Calculated properties

Bi₂Sb₂SeSTe₄ (#8), freestanding sheet, 3 monolayers by LDA (remark: doubtful) => ionization potential (IP) 5.9 eV
rhombohedral Sb2Te3 (R-3m), sheet, 2 layers by LDA => ionization potential (IP) 5.1 eV
SnO₂ (stannic oxide), (001)-oriented slab, ~8 Å thick, outermost O replaced by Se by PBE => ionization potential (IP) 5.9 eV
Na₂Be₂O₃(001) surface (#14), slab thickness = 12.3 Å by r²SCAN+D3(BJ) => ionization potential (IP) 4.9 eV
SbGa₂P₂As(100) surface (#44), slab thickness = 7.8 Å by PBEsol => ionization potential (IP) 4.8 eV
m-hafnium dioxide(010) surface, slab thickness = 10.3 Å by HSE06@PBE => ionization potential (IP) 4.9 eV
3C-SiC (F-43m), (110) surface, 15.5 Å film, hydrogen-capped by r²SCAN => ionization potential (IP) 5.3 eV
SnPtS2Se2 (Pm), sheet, 2 layers by LDA (remark: doubtful) => ionization potential (IP) 6.1 eV
B₄N₃P (#166), freestanding sheet, 2 monolayers by LDA => ionization potential (IP) 6.2 eV
MoSTe (#164), freestanding sheet, 4 monolayers by PBE+D3(BJ) => ionization potential (IP) 5.1 eV
Ga₂BSbAs₂(11-20) surface (#156), slab thickness = 3.9 Å by PBEsol => ionization potential (IP) 5.1 eV
Bi4Sb4SeS3Te8, sheet by PBEsol (remark: doubtful) => ionization potential (IP) 4.9 eV